First-principles data

The (101) surface of Ba2RhPdGa (P4/nmm) (8.5 Å film) was studied in PBEsol, where its density of states within about 0.2 eV of the Fermi energy equals 0.562 states/eV per atom. The (100) facet of tantalum aluminum boride (TaAlB) (Cmcm) (thickness t = 8.2 Å) was studied in HISS, where its density of states within about 0.2 eV of the Fermi energy equals 0.521 states/eV per atom. Within HSE06, the (100) facet of manganese iron hafnium silicide (MnFeHfSi₂) (I4̄m2) (thickness t = 7.4 Å) is found to have a density of states within about 0.2 eV of the Fermi energy of 0.367 states/eV per atom, a spin polarization near E_F of -15.39 % and a maximum spin magnetic moment on a single atom of 3.717 Bohr magnetons. Y2Pt2Bi (P4/mbm) was studied in AM05 (remark: doubtful), where its density of states within about 0.2 eV of the Fermi energy equals 0.412 states/eV per atom. Within PBEsol, the (101) surface of Pd5Zn4Al (P4/mmm) (9.0 Å film) is found to have a density of states within about 0.2 eV of the Fermi energy of 0.424 states/eV per atom. Within HSEsol, WRh3Al2 (P4/mmm) is found to have a density of states within about 0.2 eV of the Fermi energy of 0.181 states/eV per atom. The (112̄0) facet of nickel rhodium fluoride (NiRhF₆) (P312) (thickness t = 9.5 Å) was studied in PBEsol, where its density of states within about 0.2 eV of the Fermi energy equals 0.668 states/eV per atom, its spin polarization near E_F equals -70.41 % and its maximum spin magnetic moment on a single atom equals 1.767 Bohr magnetons. Within LDA, intermetallic Mg₂NbPd₃ (P4/mmm) is found to have a density of states within about 0.2 eV of the Fermi energy of 0.413 states/eV per atom. Within r²SCAN+SOC, the (100) facet of gold tin antimonide (Au₃SnSb₂) (I4/mmm) (thickness t = 6.0 Å) is found to have a density of states within about 0.2 eV of the Fermi energy of 0.491 states/eV per atom. Within HSE06, a (111)-oriented intermetallic UIr₃ surface (Pm3̄m) (thickness t = 11.6 Å) is found to have a density of states within about 0.2 eV of the Fermi energy of 0.500 states/eV per atom. Within optPBE-vdW, a (010)-oriented intermetallic CaScNi₂Al₄ surface (Amm2) (thickness t = 10.0 Å) is found to have a density of states within about 0.2 eV of the Fermi energy of 0.624 states/eV per atom. The (010) surface of ScPdAu4 (C2/m) (12.9 Å film) was studied in HSE12s, where its density of states within about 0.2 eV of the Fermi energy equals 0.352 states/eV per atom. The (11-20) surface of CaVB4 (P6/mmm) (6.1 Å film) was studied in PBEsol, where its density of states within about 0.2 eV of the Fermi energy equals 0.406 states/eV per atom. Within HSE06, a (101̄0)-oriented intermetallic Au₃Ag₃Al₂ surface (P6̄2m) (thickness t = 6.3 Å) is found to have a density of states within about 0.2 eV of the Fermi energy of 0.215 states/eV per atom. AlNb₄C₂As (P6̄m2) was studied in HSE12s, where its density of states within about 0.2 eV of the Fermi energy equals 0.318 states/eV per atom. a (110)-oriented L21 AlNi₂Hf surface (thickness t = 6.4 Å) was studied in HSE12s+SOC, where its density of states within about 0.2 eV of the Fermi energy equals 0.374 states/eV per atom. Within HSE06, a (100)-oriented intermetallic Ru₂NiCuAl₄ surface (I4mm) (thickness t = 8.0 Å) is found to have a density of states within about 0.2 eV of the Fermi energy of 0.347 states/eV per atom. Within HSE06, the (110) surface of Y5Bi4S (I4/m) (6.8 Å film) is found to have a density of states within about 0.2 eV of the Fermi energy of 0.377 states/eV per atom. Within PBEsol, a (100)-oriented intermetallic Fe₂Co₂Ni surface (I4mm) (thickness t = 7.4 Å) is found to have a density of states within about 0.2 eV of the Fermi energy of 1.069 states/eV per atom, a spin polarization near E_F of -59.16 % and a maximum spin magnetic moment on a single atom of 2.860 Bohr magnetons. a (100)-oriented intermetallic SrHg₂In₂ surface (I4/mmm) (thickness t = 9.1 Å) was studied in SCAN+rVV10 (remark: doubtful), where its density of states within about 0.2 eV of the Fermi energy equals 0.499 states/eV per atom. Within r²SCAN, intermetallic GdCuIn (P6̄2m) (remark: doubtful: it relaxed to a cell whose proportions differ from the given one's by over 8%) is found to have a density of states within about 0.2 eV of the Fermi energy of 0.490 states/eV per atom, a spin polarization near E_F of -12.82 % and a maximum spin magnetic moment on a single atom of 7.297 Bohr magnetons. The (101) facet of tantalum cobalt phosphide (Ta₄CoP) (P4/mcc) (thickness t = 3.8 Å) was studied in r²SCAN, where its density of states within about 0.2 eV of the Fermi energy equals 0.917 states/eV per atom. The (110) facet of calcium iron oxide (Ca₄FeO₅) (I4/m) (thickness t = 10.4 Å) was studied in PBEsol, where its density of states within about 0.2 eV of the Fermi energy equals 0.238 states/eV per atom and its spin polarization near E_F equals -71.29 %. The (010) facet of lead cadmium tin telluride (PbCdSnTe₃) (Imm2) (thickness t = 6.3 Å) was studied in PBEsol, where its density of states within about 0.2 eV of the Fermi energy equals 0.070 states/eV per atom. ScNbGe (P4/nmm) was studied in PBEsol, where its density of states within about 0.2 eV of the Fermi energy equals 1.035 states/eV per atom. Within WC, a (110) slab of intermetallic YScIrZn (~10 Å thick, outermost Sc replaced by Hf) is found to have a density of states within about 0.2 eV of the Fermi energy of 0.713 states/eV per atom. Within optB88-vdW, the (112̄0) facet of hafnium indium nitride (Hf₆InN) (R3̄) (thickness t = 4.2 Å) is found to have a density of states within about 0.2 eV of the Fermi energy of 1.128 states/eV per atom. The (112̄0) facet of niobium ruthenium germanide (NbRuGe) (P6̄m2) (thickness t = 8.5 Å) was studied in r²SCAN+D3(BJ)+SOC, where its density of states within about 0.2 eV of the Fermi energy equals 0.783 states/eV per atom. The (101) surface of Sc2HfRu3 (P4/mmm) (6.0 Å film) was studied in rev-vdW-DF2, where its density of states within about 0.2 eV of the Fermi energy equals 0.634 states/eV per atom. The (100) surface of BaMg2Ge2 (I4/mmm) (9.2 Å film) was studied in HSE06 (remark: doubtful), where its density of states within about 0.2 eV of the Fermi energy equals 0.173 states/eV per atom. Within SG4, the (101) facet of magnesium zirconium arsenide (MgZr₂As₂) (P4/mbm) (thickness t = 12.8 Å) is found to have a density of states within about 0.2 eV of the Fermi energy of 0.595 states/eV per atom. Within PBEsol, a (100)-oriented intermetallic MgPd₈ surface (I4/mmm) (thickness t = 16.5 Å) is found to have a density of states within about 0.2 eV of the Fermi energy of 1.346 states/eV per atom.